Simulation summary

DFT-PBEsol gives orthorhombic Ge1 O8 Si2 Sn1 (space group Imm2) an orientationally averaged effective hole mass (harmonic average) of 1.316 m0, a Hill-averaged shear modulus G_H of 128.7 GPa, a Hill-averaged Young's modulus of 327.1 GPa, a VRH Poisson's ratio of 0.270 and a polycrystalline longitudinal elastic wave velocity v_l of 8.573 km/s. GFN1-xTB (tight binding) gives monoclinic Mo2 Se7 Te1 W2 (space group Pm) (remark: doubtful: it relaxed to a cell whose proportions differ from the given one's by over 8%) an orientationally averaged effective hole mass (harmonic average) of 0.730 m0, a Hill-averaged shear modulus G_H of 37.76 GPa, a Hill-averaged Young's modulus of 92.15 GPa and a VRH Poisson's ratio of 0.220. DFT (LDA) gives rutile SnO₂ (at 8 GPa) an orientationally averaged effective hole mass (harmonic average) of 1.335 m0. DFT-PBEsol predicts that orthorhombic ordered Hf₀.₅Zr₀.₅O₂ (space group Cmmm) ((001) in-plane biaxial strain of +0.5%) has an orientationally averaged effective hole mass (harmonic average) of 2.055 m0. DFT-PBE predicts that double perovskite Cs₂AgAsCl₆ has an orientationally averaged effective hole mass (harmonic average) of 0.447 m0, a Hill-averaged shear modulus G_H of 9.27 GPa, a Hill-averaged Young's modulus of 24.79 GPa, an elastic stiffness coefficient c11 of 35.62 GPa and an elastic stiffness coefficient c12 of 20.35 GPa. DFT-PBEsol predicts that beta-Si3N4 (space group P63/m) (-1.5% biaxial strain in the (10-10) plane) has an orientationally averaged effective hole mass (harmonic average) of 1.034 m0, a total energy per atom referenced to zero strain of 7.242 meV per atom and an average in-plane normal stress (+ tensile, − compressive) of -7.352 GPa. PBEsol+D3(BJ) gives monoclinic Al3 B5 N8 (space group Cm) (uniaxial strain ∥ [100]: +2%, transverse dimensions constant) (remark: doubtful) an orientationally averaged effective hole mass (harmonic average) of 0.770 m0. RPBE predicts that rhombohedral Al1 In1 Mg1 O4 (space group R3m) (at 6 GPa) has an orientationally averaged effective hole mass (harmonic average) of 2.535 m0.